Computed values

Formula & Case & Functional & Remark & Out-of-plane polar cation-anion offset in cation plane 13 [Å] & Out-of-plane polar cation-anion offset in cation plane 14 [Å] & Out-of-plane polar cation-anion offset in cation plane 15 [Å] & Out-of-plane polar cation-anion offset in cation plane 16 [Å] & Out-of-plane polar cation-anion offset in cation plane 17 [Å] \\
\hline
tetragonal-phase (P4mm) BaTiO3 (001) capacitor with a SrO-ended SrRuO3(001) lower electrode and a SrO-ended SrVO3(001) upper electrode, shorted & 17 cation planes thick, ending in TiO2, cubic perovskite SrRuO3 and cubic perovskite SrVO3 strained to fit the film, abrupt single-domain model, polarized away from the top interface, reached by spontaneous reversal from the opposite polarity, planes counted from the interface that the polarization points away from & r2SCAN+rVV10 & not checked against measurements & 0.12 & 0.11 & 0.12 & 0.11 & 0.09 \\